With r2SCAN, we obtain for tetragonal LaRe2Si2 (lanthanum rhenium silicide) [#139] a crystallographic density D_x of 10.30 g/cm^3, an energy relative to competing phases of 125 meV atom⁻¹, an atomization energy per atom of 6.13 eV per atom and a DOS at E_F of 0.71 per eV per atom. Measurements on LaRe2Si2 (Imma) find a density of 10.42 g/cm³ (single crystal, X-ray density, X-ray diffraction).

Calculations on orthorhombic Ba2CrO4 (barium chromium oxide) [#62] with r²SCAN+U yield a net magnetization of 0.00 Bohr magnetons per atom.

With PBE, we obtain for monoclinic LiIn2AlS5 (lithium indium aluminum sulfide) [#4] a crystallographic density D_x of 3.21 g/cm^3, an energy relative to competing phases of 13 meV atom⁻¹ and an atomization energy per atom of 3.65 eV per atom.

With r2SCAN, we obtain for tetragonal Li2Th5Sb4O6 [#99] a crystallographic density D_x of 8.42 g/cm^3, an energy relative to competing phases of 45 meV atom⁻¹, an atomization energy per atom of 6.15 eV per atom and a DOS at E_F of 0.04 per eV per atom.

Calculations on orthorhombic Ba3Zr2O5(O2)2 [#36] with r²SCAN+rVV10 yield a calculated band-gap energy of 2.90 eV.

Calculations on skutterudite RhSb3 with HSE06 yield a calculated band-gap energy of 0.13 eV.

With r2SCAN, we obtain for M'-YTaO4 a crystallographic density D_x of 7.53 g/cm^3, an energy relative to competing phases of -67 meV atom⁻¹ and an atomization energy per atom of 7.47 eV per atom. As measured, YTaO4 (M' monoclinic, P2/c) has a density of 7.55 g/cm³ (lightly doped phosphor).

Calculations on Mn4NCl5 [P31m] with r²SCAN+U yield a crystallographic density D_x of 3.19 g/cm^3 and an energy relative to competing phases of 54 meV atom⁻¹.

With PBE, we obtain for A15 Mo3Ir a net magnetization of 0.00 Bohr magnetons per atom.

With r²SCAN with independent particles and HSE06's gap, at 589 nm, we obtain for tetragonal Pb3O4 (lead oxide) [#135] (gap: HSE06, wavelength: 589, thickness: 500) a n at 589 nm (for ħω < direct E_g) of 2.47 and a refractive-index anisotropy Δn at 589 nm (when below the direct energy gap) of 0.105.

With r²SCAN+rVV10, we obtain for hexagonal Eu-Cd-Sn compound EuCdSn [#189] a crystallographic density D_x of 7.82 g/cm^3, an energy relative to competing phases of 30 meV atom⁻¹, an atomization energy per atom of 3.04 eV per atom and a DOS at E_F of 0.16 per eV per atom.

Calculations on hexagonal TiFeGe (titanium iron germanide) [#189] with r2SCAN yield a formation energy of -0.50 eV per atom.